optB86b-vdW on r2SCAN geometries run on AuAl2 [Fm-3m], Ca dissolved, rich limits from the elemental reference phases or the onset of spontaneous vacancy formation, neglecting secondary compound phases (remark: the same calculation in r2SCAN missed its lab check; may not be converged with the cell's size; this route is in doubt) finished: activation energy for Al-vacancy-mediated diffusion at equilibrium under Au-rich conditions, referenced to the most stable site = 1.53 eV, activation energy for Al-vacancy-mediated diffusion at equilibrium under Al-rich conditions, referenced to the most stable site = 2.19 eV
optB88-vdW//rev-vdW-DF2 run on HCOOH* → COOH* + H* on Mo(110) precovered with 2.7 CH2CHCH2/nm², in-plane cell area 1.12 nm² (remark: the same calculation in rev-vdW-DF2 missed its lab check on clean surfaces' barriers; the barrier may be far too high, as the path may not begin at the reactant's lowest pose) finished: activation barrier relative to the adsorbed reactant = 0.46 eV
r2SCAN run on amorphous Ga-Zn oxide (Ga:Zn = 5:1), O atom (bonded to 2 Ga and 1 Zn at 1.87 to 1.97 Å), defect-free, quenched sample 3 (remark: such values missed their lab check; a learned potential made the glass) finished: ¹⁷O quadrupolar coupling constant C_Q = 5.83 MHz, asymmetry ηQ of the quadrupole coupling tensor = 0.34
TASK on r2SCAN+rVV10 geometries run on wurtzite AlN(0001) sandwiched between short-circuited Ru(0001) electrodes, 8 cation planes thick, hcp Ru strained to fit the film, abrupt single-domain model, with 1/3 H added for each outermost cation at its top interface, polarized toward the top interface (remark: the same calculation in HSE06 missed its lab check) finished: electron Schottky barrier height with polarization pointing away from the interface = 3.84 eV, Φn (P pointing toward the interface) = 3.93 eV, hole Schottky barrier height with polarization pointing away from the interface = 2.17 eV, hole Schottky barrier height with polarization pointing toward the interface = 2.08 eV
PBEsol run on diffusion of the interstitial Al along the Σ13 (510)[001] symmetric tilt grain boundary in rock-salt TiN (remark: not checked against measurements) finished: diffusion barrier along [001] = 0.56 eV
r2SCAN on HSE06 geometries run on beta-SiC, substitutional silver impurity at the silicon site (Ag_Si), 3C polytype, charge 0, spin 3/2, about Td symmetry, nucleus: Ag with 4 C at 2.14 Å, part of the defect and with the most spin finished: integrated spin magnetization in the atom's Voronoi volume = 0.445 electrons
HSE06 + transition-state theory with r2SCAN prefactors run on O vacancy in amorphous In–Ga–Zn–O with a cation ratio In:Ga:Zn of 3:1:1, N = 168 atoms, sample 6 (remark: a learned potential made the glass; not checked against measurements) finished: lg(D / cm² s⁻¹) at 100 °C, Fermi level at EC, with trapping at charge 0 = -22.8, lg(D / cm² s⁻¹) at 200 °C, Fermi level at EC, with trapping at charge 0 = -17.9
HSE06 on r2SCAN geometries run on a-InGaZnO4 obtained at a quenching rate of 270 K ps⁻¹, Ga atom (bonded to 4 O; 2.54 Å from the defect) at an O vacancy with one H 4.6 Å away (charge +1; as H on metal; the missing O was bonded to 1 In and 3 Zn; the metals nearest to the vacant site are Zn at 1.9 Å, Zn at 2.3 Å, In at 2.6 Å, Zn at 2.9 Å and Ga at 3.2 Å) (remark: such values missed their lab check; a learned potential made the glass; includes a lasting rearrangement of the glass; the sign means little, as η is near 1) finished: ⁷¹Ga quadrupolar coupling constant C_Q = -18.8 MHz
RPBE//rev-vdW-DF2 run on reaction of adsorbed cyclo[CCCH2CH2CHCHCH2CH2] with adsorbed O to adsorbed cyclo[CCCH2CH2CCHCH2CH2] and OH on Ir(100) (remark: not checked against measurements) finished: reaction energy E_rxn, non-interacting separate adsorbates = -0.52 eV
r2SCAN+rVV10 + harmonic transition-state theory on rescaled r2SCAN geometries and vibrations run on ScAl [Pm-3m], interstitial boron diffusion, p(B2H6) = p(H2) = 1 bar, assuming a dilute solution and no compound formation (remark: not checked against measurements; the whole cell distorts at a saddle, so it may depend much on the cell's size; beyond the dilute limit, so only a formal value) finished: log10 permeability in atoms/(m·s) at 400 °C = 16.1, log10 permeability in atoms/(m·s) at 800 °C = 20.5
HSE06 run on tetragonal SrTiO3 [I4/mcm], substitutional nickel impurity at the titanium site (Ni_Ti), charge -1, spin 1/2, about C1 symmetry, nucleus: Ti with 6 O at 1.89 to 2.04 Å, 3.89 Å from the atom with the most spin (remark: hardly checked against measurements for such a metal; some of the distortion may be the host's own) finished: isotropic hyperfine parameter a for ⁴⁷Ti = -0.63 MHz, ⁴⁷Ti anisotropic hyperfine coupling b (A∥ = a + 2b) = 0.16 MHz
r2SCAN on r2SCAN+rVV10 geometries run on hydroxylated m-HfO2(-111) slab with 2.3 singly coordinated and 2.3 bridge-bonded OH groups per nm² of surface, Si atom (in C4H12NSi; bonded to 2 H and N, and to O of the surface) of the adsorbed product of the step O-H* + SiH2(NEt2)2 → O-SiH2(NEt2)* + HNEt2, surface coverage 0.76 nm⁻² (remark: the product may have lower forms) finished: atoms-in-molecules (AIM) charge on Si in the ground state = 2.90 e, final-state Bader charge of Si, including the core-hole charge = 2.46 e, increase in the adsorbate's Bader electron population with the core hole (an overestimate of the charge transfer) = 0.34